{"formula": "Fe2Te", "sg": "Cmcm", "case": "constrained to the Ni2Te lattice", "xc": "HISS", "max. atomic spin moment m_s [Bohr magnetons]": 3.152}
{"formula": "Mn5Te4", "sg": "I4/m", "case": "spin-restricted", "xc": "r2SCAN", "volume [Å³/atom]": 18}
{"formula": "SnSiO4", "sg": "Cmmm", "xc": "HSE06", "formation energy per atom [eV/atom]": -2.1}
{"formula": "SrCa2MoN4", "sg": "Pmn2_1", "xc": "r2SCAN", "remark": "doubtful", "electron effective mass m* [m_0]": 1.39}